formula	symmetry	system	theory	remark	result
Pb3MgS4	R-3m	-	r²SCAN	-	clamped-ion permittivity ε∞ computed with the r2SCAN functional 10.60
Sr2MnO3	Pnma	-	r2SCAN+U	-	bulk modulus 83 GPa
AlTaO4	C2/m	-	r²SCAN	without LO-TO splitting	highest Γ-point phonon frequency 954 1/cm
Mg3Sc7N9	Amm2	He(i)	r²SCAN	in a cell of 38 atoms	He binding energy (one added atom) -0.81 eV; lattice volume expansion due to a single helium interstitial 1.3 Å³
chalcopyrite LiGaTe2	-	-	an optimally tuned hybrid (PBE-based, with a spin-orbit correction)	-	calculated difference between the minimum direct gap and the fundamental gap with the optimally tuned hybrid functional 0.11 eV
Ca3AlGe2	Pnma	-	r²SCAN	-	shear modulus G 29 GPa; Young's modulus E 71 GPa
V8O9	P-1	-	HSE06	-	calculated lowest direct bandgap 1.35 eV; density 5.32 g/cm³; formation energy ΔEcp relative to the most competing phases 13 meV/atom
Sr2Pb5Cu2S8	P-1	-	r²SCAN	-	magnetic moment 0.00 μ_B/atom
Lu3AlN	Pm-3m	-	r²SCAN	-	magnetic moment 0.00 μ_B/atom
CaHf2SnS6	C2/m	-	r2SCAN+rVV10	-	atomic volume 24.5 Å^3/atom
Pt9Au5GeB2	P31m	-	LDA	-	magnetic moment 0.00 μ_B/atom
TlGa3Mo3O11	P6_3mc	-	r²SCAN	-	magnetic moment 0.00 μ_B/atom